{"compound": "Na2PtSe2", "space_group": "Cmc2_1", "method": "DFT-PBEsol", "V/N [Å³ per atom]": 22}
{"compound": "Ba2MgP2", "space_group": "Ibam", "method": "r²SCAN+SOC", "computed maximum gap around the Fermi energy [eV]": 0.938, "computed E_gap (HOMO-LUMO) [eV]": 0.938}
{"compound": "PdHgRh2O6", "space_group": "Cmmm", "system": "P dopant on an O site (PO) (2-fold site), 1 of 18 replaced", "method": "r²SCAN+D3(BJ)", "ΔE_sub [eV]": 1.9}
{"compound": "Rb2I2Cl11F", "space_group": "P1", "system": "near pair", "method": "DFT-PBEsol", "closest separation of the F atom pair [Å]": 2.647}